DFT results

OH-covered SiO₂ (101) surface (α-cristobalite model) with 4.9 (Si-O)3Si-OH groups per nm², etch step (*O)2(*S)SiF + HF(g) + HF(g) → (*O)(*S)SiF2 + *OH + HF(g) (HF breaking the Si-O back bond, with a second HF as the proton's relay; S in place of one of the site's O neighbours), A = 1.63 nm² per surface cell; rev-vdW-DF2//r²SCAN+rVV10 (remark: not checked against measurements; a better way to the gas may need less); energy of the desorbed gaseous product relative to its adsorbed state: 0.59 eV